DFT results

- MoSeTe (Cm): PBE+D3(BJ) mean interlayer spacing ⟨d⟩ 6.660 Å
- AgP₂VSe₆ (C2): PBE+D3(BJ) mean interlayer spacing ⟨d⟩ 6.500 Å
- NbSnS₄ (C2/m): PBE+D3(BJ) mean interlayer spacing ⟨d⟩ 5.560 Å
- ordered Mo₀.₅W₀.₅Te₂ (C2/m): rev-vdW-DF2 mean interlayer spacing ⟨d⟩ 7.040 Å
- HSnPO₃ (Cc): r2SCAN+rVV10 mean interlayer spacing ⟨d⟩ 6.020 Å
- VPtSSe₃ (Pm): PBE+D3(BJ) mean interlayer spacing ⟨d⟩ 5.502 Å
- GeSn₂S₃Se₃ (Cm): r2SCAN+rVV10 mean interlayer spacing ⟨d⟩ 6.063 Å
- ZrMoSe₂Te₂ (Cm): PBE+D3(BJ) mean interlayer spacing ⟨d⟩ 7.029 Å
- Mo₃ReS₈ (Cm): PBE+D3(BJ) mean interlayer spacing ⟨d⟩ 5.994 Å
- TiSnS₂Se₂ (P2/m): PBE+D3(BJ) mean interlayer spacing ⟨d⟩ 5.679 Å
- Hf₃ZrS₅Se₃ (Pm): r2SCAN+D3(BJ) mean interlayer spacing ⟨d⟩ 6.016 Å
- In₂GaSe₃ (Cm): PBE+D3(BJ) mean interlayer spacing ⟨d⟩ 8.201 Å